Computed values

rev-vdW-DF2 gives an ordered monolayer of the phosphonic acid C4H11O3P (R-PO(OH)2 → RPO3H* + H*, R = butyl, H* on a surface anion) on bare rutile GeO2(110) (molecular coverage 2.8 nm⁻², 1 per periodic cell) (remark: this kind of calculation missed its lab check; sensitive to the slab's thickness) a monolayer thickness (from the uncoated surface's top atom to the molecules', not counting H) of 4.1 Å.